{"formula": "Mn2NiP", "sg": "I-4, No. 82", "xc": "DFT-r2SCAN", "manganese 3d occupation number per atom": 5.6, "barycentre of the filled part of the Mn 3d band referenced to the Fermi energy [eV]": -3.03, "nickel 3d occupation number per atom": 8.9, "barycentre of the filled part of the Ni 3d band referenced to the Fermi energy [eV]": -2.47, "phosphorus 3p occupation number per atom": 4.1, "barycentre of the filled part of the P 3p band referenced to the Fermi energy [eV]": -5.34}
{"formula": "CaHf2Ir3", "sg": "P4/mmm, No. 123", "xc": "DFT-r2SCAN", "magnitude of the Hf quadrupole coupling constant [MHz]": 43.9, "highest nuclear quadrupole resonance frequency of hafnium [MHz]": 9.42}
{"formula": "MnTi4Se8", "sg": "F-43m, No. 216", "xc": "DFT-r2SCAN", "Mn 3d contribution to N(EF) in states per eV per Mn atom": 0.024, "Ti 3d contribution to N(EF) in states per eV per Ti atom": 1.32, "Se 4p contribution to N(EF) in states per eV per Se atom": 0.096}
{"formula": "MnNiRhGa", "sg": "F-43m, No. 216", "xc": "DFT-r2SCAN", "remark": "metallic, and in good metals electrons carry most of the heat", "B/G": 2.36, "longitudinal elastic wave velocity (vl) [km s⁻¹]": 5.59, "transverse acoustic velocity [km s⁻¹]": 2.91, "average elastic wave velocity vm [km s⁻¹]": 3.25, "characteristic Debye temperature Θ [K]": 412, "minimal lattice thermal conductivity (k_min) [W/m·K]": 1.1}
{"formula": "IrPt4", "sg": "R-3m, No. 166", "xc": "DFT-r2SCAN", "real part of the dielectric constant at a wavelength of 633 nm": -26, "imaginary relative permittivity (2nk) at 633 nm": 24}
{"formula": "Mg2PdGa", "sg": "P63/mmc", "xc": "DFT-r2SCAN", "mean atomic volume [A^3/atom]": 18.0}
{"formula": "Ca3Rh4Sb4", "sg": "Immm", "xc": "DFT-r2SCAN", "ωp [eV]": 3.10, "RMS Fermi velocity [×10⁵ m/s]": 3.38, "ρ·λ [×10⁻¹⁶ Ω m²]": 19.2, "lowest plasma frequency ωp [eV]": 2.68, "largest principal value of ωp [eV]": 3.75, "resistivity × MFP along the best axis [×10⁻¹⁶ Ω m²]": 13.5}
{"formula": "BaScBi", "sg": "I4/mmm, No. 139", "xc": "r²SCAN+rVV10", "ρλ product along the least favorable axis [×10⁻¹⁶ Ω m²]": 202, "spin polarization of the current [%]": 59}